formula & symmetry & case & functional & remark & energy of formation [eV] \\
\hline
Pb$_8$SSe$_7$ & Pmmm & neutral antisite S on the Se sublattice (site 3 of 4), 32-atom supercell, referenced to the pure elements & AM05 & doubtful: it includes the strain energy of another functional's geometry & 0.21 \\
HfSnO4 & I-4m2 & neutral Hf vacancy, 30-atom cell, from the pure elements & PBEsol & - & 18.29 \\
MgZn$_3$O$_4$ & P2$_1$/m & neutral missing O atom (next to 2 Mg and 4 Zn), 32-atom supercell, referenced to the pure elements & r²SCAN & - & 5.30 \\
Cs$_2$SiH$_6$ & P$\bar{3}$m1 & neutral missing Si atom, 54-atom supercell, referenced to the pure elements & LDA & doubtful: it includes the strain energy of another functional's geometry & 2.27 \\
Ga$_4$N$_3$As & Pm & neutral missing N atom (site 3 of 3), 32-atom supercell, referenced to the pure elements & r²SCAN & - & 1.92 \\
CdZnIn4O8 & C2/m & neutral In vacancy (6-fold site), 28-atom cell, from the pure elements & PBEsol+D3(BJ) & doubtful: it includes the strain energy of another functional's geometry & 8.96 \\
AgHgF$_6$ & P$\bar{1}$ & neutral missing F atom (site 2 of 3), 32-atom supercell, referenced to the pure elements & HSE06 & doubtful: it includes the strain energy of another functional's geometry & -0.06 \\
Ti$_8$C$_4$NO$_3$ & R$\bar{3}$m & neutral missing Ti atom (next to 3 C, 1 N and 2 O), 32-atom supercell, referenced to the pure elements & r²SCAN & - & 4.15 \\
NbReS$_2$Te$_2$ & Imm2 & neutral antisite Te on the S sublattice (next to 1 Nb and 2 Re), 36-atom supercell, referenced to the pure elements & HSE06 & doubtful: it includes the strain energy of another functional's geometry & 1.08 \\
Fe$_5$Co$_2$Ni & Pm & neutral missing Ni atom, 32-atom supercell, referenced to the pure elements & PBEsol & - & 2.02 \\
GaAl$_5$As$_2$Sb$_4$ & P3m1 & neutral antisite As on the Sb sublattice (site 4 of 4), 48-atom supercell, referenced to the pure elements & PET-OMat-S (machine-learned potential) & - & -0.62 \\
InGa$_2$N$_2$As & P3m1 & neutral missing Ga atom (next to 1 N), 24-atom supercell, referenced to the pure elements & HSE06 & doubtful: it includes the strain energy of another functional's geometry & 1.93 \\